DFT results

Compound  Case  Method  Remark  Result
clean Ir(111)  I atom (bonded to Ti, and to Ir of the surface) of intact adsorbed TiI4, areal coverage of 0.98 per square nanometer  RPBE ΔSCF on r2SCAN+rVV10 geometries  its lab check passed, but had no case like this; partly dissociated, with a bond stretched by over 18%; at best metastable, as a reacted form is lower  core-level I 3d5/2 binding energy (from the Fermi level, calibrated to one measured line) 619.51 eV
hydroxylated (1̄11) face of monoclinic-phase HfO₂ bearing 2.3 terminal and 2.3 bridging OH groups per square nanometer  I atom (bonded to Hf of the surface) of intact adsorbed SiI4, areal coverage of 0.76 per square nanometer  HSE06 ΔSCF on r2SCAN+rVV10 geometries  its lab check passed, but had no case like this; partly dissociated, with a bond stretched by over 18%; at best metastable, as a reacted form is lower  core-level I 3d5/2 binding energy (from the vacuum level of the adsorbate-free surface, calibrated to one measured line) 624.04 eV
clean (101̄0) surface of wurtzite ZnO  I atom (in H2ISi; bonded to Si, and to Zn of the surface) of reacted SiH2I2 (split into H2ISi (on O and Zn) and I (on Zn)), areal coverage of 0.75 per square nanometer  PBEsol ΔSCF on r2SCAN+rVV10 geometries  its lab check passed, but had no case like this; other products may be lower  core-level I 3d5/2 binding energy (from the vacuum level of the adsorbate-free surface, calibrated to one measured line) 625.77 eV